Calculated properties

Crystal, Functional, Work per unit area to separate the interface into two free surfaces [J/m2], Shortest nearest-neighbor distance across the interface [angstrom], Interface dipole potential step ΔV [eV]
tetragonal AlGaAs2(001) [zincblende (100)]/tetragonal BiOF(001), r2SCAN+rVV10, 0.443, 2.05, 1.18
cubic SrF2(111)/monoclinic HfS3(001), r2SCAN+rVV10, 0.300, 3.14, 0.134